{"formula": "In5PAs2Sb2", "sg": "R3m, #160", "xc": "DFT-PBEsol", "DOS near E_F (about ±0.2 eV) [states/eV per atom]": 0.044, "Voigt–Reuss–Hill shear modulus [GPa]": 23.47, "Hill-averaged Young's modulus [GPa]": 61.02, "elastic tensor component C11 [GPa]": 85.65, "elastic tensor component C12 [GPa]": 35.37, "elastic tensor component C13 [GPa]": 29.96}
{"formula": "rhombohedral Ni3C", "case": "ε_biax = +2.4% in the (0001) plane", "xc": "DFT (r2SCAN)", "DOS near E_F (about ±0.2 eV) [states/eV per atom]": 0.609, "E(ε) − E(0) [meV/atom]": 9.345, "mean biaxial stress (tension positive) [GPa]": 6.327}